delta-Pd2Al3, at 4.5 GPa; optB88-vdW; N(E) within ~0.2 eV of EF: 0.233 states/eV per atom
VO in P4/nmm; r2SCAN-L; N(E) within ~0.2 eV of EF: 0.715 states/eV per atom; average Fermi velocity: 3.586 10⁵ m/s
TiMoS2Te2 in P3m1, +4.5% shear strain between [11-20] and [0001]; rev-vdW-DF2; N(E) within ~0.2 eV of EF: 0.373 states/eV per atom
L12 TiIr3 in Pm-3m, (111) biaxial strain, ε = +1%; optB88-vdW; N(E) within ~0.2 eV of EF: 0.707 states/eV per atom; average Fermi velocity: 4.722 10⁵ m/s
W2NbSb in P4_2/mmc; SCAN; N(E) within ~0.2 eV of EF: 0.511 states/eV per atom
ZnLaAg2 in R-3m; DFT (LDA); N(E) within ~0.2 eV of EF: 0.691 states/eV per atom; average Fermi velocity: 5.031 10⁵ m/s
Zr2Se in P6_3/mmc, (11-20) biaxial strain, ε = +1%; TPSS; N(E) within ~0.2 eV of EF: 0.538 states/eV per atom
AlNi in R-3m; DFT-PBEsol; N(E) within ~0.2 eV of EF: 0.401 states/eV per atom; average Fermi velocity: 6.284 10⁵ m/s
hexagonal MoP; r2SCAN+D3(BJ)-ATM; N(E) within ~0.2 eV of EF: 0.368 states/eV per atom; average Fermi velocity: 6.457 10⁵ m/s; orientationally averaged unscreened plasma frequency: 5.590 eV; ωp (basal plane): 5.277 eV; c-axis Drude plasma frequency: 6.168 eV; orientationally averaged ρλ figure of merit: 11.26 10⁻¹⁶ Ω m²
YHfPt4Si2 in P-6m2; DFT-PBEsol; N(E) within ~0.2 eV of EF: 0.179 states/eV per atom; GH: 75.79 GPa; E_Hill: 199.8 GPa; C11: 300.6 GPa; C12: 183.6 GPa; C13: 105.1 GPa
LaYGa2Al2 in P-3m1; WC; N(E) within ~0.2 eV of EF: 0.666 states/eV per atom
Cd5Cu in Pmmm; hybrid DFT (HSE06); N(E) within ~0.2 eV of EF: 0.276 states/eV per atom
FeB-type TiSi, +1.6% (100) biaxial strain, out-of-plane dimension fixed; WC; N(E) within ~0.2 eV of EF: 0.324 states/eV per atom
PdPt5Ag2 in Immm, uniaxial strain ε = -0.8% along [001]; DFT (r2SCAN); N(E) within ~0.2 eV of EF: 0.866 states/eV per atom; strain energy per atom: 0.402 meV per atom; uniaxial stress (tension positive): -1.112 GPa
SnTiGe2Te2 in P4mm, uniaxial strain ε = -1.2% along [001]; WC; N(E) within ~0.2 eV of EF: 0.440 states/eV per atom
Ti3GaAl2 in Cmmm; hybrid DFT (HSE06); N(E) within ~0.2 eV of EF: 0.521 states/eV per atom; GH: 84.96 GPa; E_Hill: 207.6 GPa; Poisson's ratio (Voigt–Reuss–Hill average): 0.222; vL (polycrystal): 7.130 km/s; polycrystalline shear wave velocity: 4.263 km/s
Fe2CoGe in P4/mmm; optB88-vdW; N(E) within ~0.2 eV of EF: 0.963 states/eV per atom; average Fermi velocity: 1.830 10⁵ m/s; spin polarisation in the vicinity of the Fermi level: -71.34 %; maximum local spin moment: 2.290 μ_B
Hf2NbAs in P4/mmm; DFT (r2SCAN); N(E) within ~0.2 eV of EF: 0.511 states/eV per atom; average Fermi velocity: 4.480 10⁵ m/s
CSi3 in P-6m2, +2.25% biaxial strain in the (0001) plane; sX-LDA; N(E) within ~0.2 eV of EF: 0.101 states/eV per atom
ordered Ge0.5Sn0.5 in P-6m2; DFT-PBEsol; N(E) within ~0.2 eV of EF: 0.052 states/eV per atom
ZrPtGa in P6_3/mmc, +1.5% [11-20] uniaxial strain, lateral dimensions fixed; hybrid DFT (HSE06); N(E) within ~0.2 eV of EF: 0.489 states/eV per atom; strain energy per atom: 3.722 meV per atom; uniaxial stress (tension positive): 4.425 GPa
WFe3 in Pm-3m; HISS; N(E) within ~0.2 eV of EF: 0.372 states/eV per atom; spin polarisation in the vicinity of the Fermi level: -26.12 %; maximum local spin moment: 3.601 μ_B
Ti2CuIn in P4/mmm; hybrid DFT (HSE06); N(E) within ~0.2 eV of EF: 0.453 states/eV per atom; spin polarisation in the vicinity of the Fermi level: 15.35 %; maximum local spin moment: 0.920 μ_B
YTiF6 in Fm-3m; DFT-PBEsol; N(E) within ~0.2 eV of EF: 0.879 states/eV per atom; spin polarisation in the vicinity of the Fermi level: 100 %; GH: 34.32 GPa; E_Hill: 91.38 GPa; C11: 233.7 GPa; C12: 18.67 GPa